[PBEsol] Ti₃MoS₂Se₆ (#156), at the lattice parameters of W₃MoS₂Se₆: density of states within about 0.4 eV of the Fermi energy = 0.426 states/eV per atom
[PBE] Zr₄Co₇Ge₆ (#229), +1% [110] uniaxial strain, lateral dimensions fixed: density of states within about 0.4 eV of the Fermi energy = 0.556 states/eV per atom, strain energy = 1.289 meV per atom, uniaxial stress (tension positive) = 2.980 GPa
[LDA] AlB₂Sb₃ (#187): density of states within about 0.4 eV of the Fermi energy = 0.335 states/eV per atom
[PBEsol] NiCo₂Te₄ (#227): density of states within about 0.4 eV of the Fermi energy = 0.425 states/eV per atom, arithmetic mean of the Voigt and Reuss shear moduli = 41.67 GPa, VRH-averaged elastic modulus E = 110.1 GPa, c11 = 165.9 GPa, c12 = 70.46 GPa, c44 = 38.07 GPa
[MS2] Cr3SnN (R-3m), -3% biaxial strain in the (11-20) plane, other dimensions held: density of states within about 0.4 eV of the Fermi energy = 0.729 states/eV per atom, highest spin magnetic moment among all atomic sites = 1.603 Bohr magnetons
[PBEsol] HfCd₂ (#194), biaxial ε∥ = -1%, (0001) plane: density of states within about 0.4 eV of the Fermi energy = 0.943 states/eV per atom, strain energy = 2.662 meV per atom, ⟨σ∥⟩ (tension positive) = -2.050 GPa
[WC] CoPdNi₂Si₈ (#8): density of states within about 0.4 eV of the Fermi energy = 0.219 states/eV per atom
[LDA] W₂MoTaSe₈ (#156), under 4 GPa pressure: density of states within about 0.4 eV of the Fermi energy = 0.200 states/eV per atom
[vdW-DF-cx] PdS₂ (palladium disulfide) (#61), biaxial ε∥ = +1%, (001) plane (remark: doubtful): density of states within about 0.4 eV of the Fermi energy = 0.260 states/eV per atom
[PBE+D3(BJ)] NbMoSn2S8 (Pmm2), +0.75% biaxial strain in the (010) plane: density of states within about 0.4 eV of the Fermi energy = 0.422 states/eV per atom, strain energy = 0.857 meV per atom, ⟨σ∥⟩ (tension positive) = 1.084 GPa
[rev-vdW-DF2] ZnAl₂P₂I₂ (#160), under 4 GPa pressure: density of states within about 0.4 eV of the Fermi energy = 0.355 states/eV per atom
[PBE] Ti₃Ta₂NbC₆ (#156), biaxial ε∥ = +2.4%, (0001) plane: density of states within about 0.4 eV of the Fermi energy = 0.298 states/eV per atom
[PBEsol] W₃MoGeSi₇ (#8), biaxial ε∥ = +3.6%, (001) plane: density of states within about 0.4 eV of the Fermi energy = 0.165 states/eV per atom, strain energy = 51.85 meV per atom, ⟨σ∥⟩ (tension positive) = 15.83 GPa
[r2SCAN] TiCo₆Ge₆ (#191), biaxial ε∥ = -4.5%, (0001) plane: density of states within about 0.4 eV of the Fermi energy = 0.691 states/eV per atom
[PBE] HfMoSi4 (Cmme), on the lattice of WMoSi4 (remark: doubtful): density of states within about 0.4 eV of the Fermi energy = 0.299 states/eV per atom
[PBEsol] Zr₂CuSe₄ (#227), biaxial ε∥ = -0.5%, (110) plane: density of states within about 0.4 eV of the Fermi energy = 0.375 states/eV per atom, strain energy = 0.392 meV per atom, ⟨σ∥⟩ (tension positive) = -0.526 GPa
[LDA] CoNi2Al3 (P4/mmm): density of states within about 0.4 eV of the Fermi energy = 0.489 states/eV per atom, highest spin magnetic moment among all atomic sites = 0.000 Bohr magnetons
[PBE+D3] Cu3O2Se (P-6m2) (remark: doubtful): density of states within about 0.4 eV of the Fermi energy = 0.525 states/eV per atom
[LDA] CuO (P63/mmc), +1% biaxial strain in the (0001) plane (remark: doubtful: it relaxed to a cell whose proportions differ from the given one's by over 8%): density of states within about 0.4 eV of the Fermi energy = 0.980 states/eV per atom, strain energy = 3.474 meV per atom, ⟨σ∥⟩ (tension positive) = 4.457 GPa
[PBE+D3(BJ)] W₂V₂S₃Se₅ (#156): density of states within about 0.4 eV of the Fermi energy = 0.290 states/eV per atom, spin polarization near the Fermi level = -20.88 %, highest spin magnetic moment among all atomic sites = 0.770 Bohr magnetons
[PBEsol] TaNbC (#156), P3m1 configuration, 33% heteroatomic pairs: density of states within about 0.4 eV of the Fermi energy = 0.380 states/eV per atom
[PBEsol] Pb₂HgSe₃ (#164): density of states within about 0.4 eV of the Fermi energy = 0.597 states/eV per atom
[PBEsol] Zr₃TiN₂ (#6), biaxial ε∥ = -2.4%, (010) plane: density of states within about 0.4 eV of the Fermi energy = 0.548 states/eV per atom, strain energy = 22.43 meV per atom, ⟨σ∥⟩ (tension positive) = -10.27 GPa
[r2SCAN] TaNb₃Co₁₂ (#25): density of states within about 0.4 eV of the Fermi energy = 0.886 states/eV per atom
[PBEsol] Pt4AlTlP3I3 (P3m1), -4.5% uniaxial strain along [0001]: density of states within about 0.4 eV of the Fermi energy = 0.407 states/eV per atom, strain energy = 5.191 meV per atom, uniaxial stress (tension positive) = -1.838 GPa
[PBE] PdCo₅GeSi₅ (#25): density of states within about 0.4 eV of the Fermi energy = 0.590 states/eV per atom, spin polarization near the Fermi level = -17.04 %, highest spin magnetic moment among all atomic sites = 0.508 Bohr magnetons
[r2SCAN] ZrTiSi4 (C2/m), +1% biaxial strain in the (010) plane: density of states within about 0.4 eV of the Fermi energy = 0.279 states/eV per atom, strain energy = 2.274 meV per atom, ⟨σ∥⟩ (tension positive) = 2.468 GPa
[PBEsol] PtNi₃Si₄ (#26), biaxial ε∥ = +3%, (001) plane: density of states within about 0.4 eV of the Fermi energy = 0.347 states/eV per atom
[GFN1-xTB (tight binding)] SnSi₇C₄Ge₄ (#156): density of states within about 0.4 eV of the Fermi energy = 0.084 states/eV per atom
[r2SCAN] Ti₄GeSi₇ (#5), +3.6% shear, axes [001] and [010]: density of states within about 0.4 eV of the Fermi energy = 0.338 states/eV per atom, strain energy = 4.163 meV per atom, tangential stress = 2.692 GPa
[PBEsol] HfV₃O₈ (#47), (001) in-plane biaxial strain of +4.5%, no out-of-plane cell relaxation (remark: doubtful): density of states within about 0.4 eV of the Fermi energy = 0.593 states/eV per atom, spin polarization near the Fermi level = 98.60 %, strain energy = 71.11 meV per atom
[rSCAN] Ti₂Hf₃Nb₂C₇ (#44): density of states within about 0.4 eV of the Fermi energy = 0.225 states/eV per atom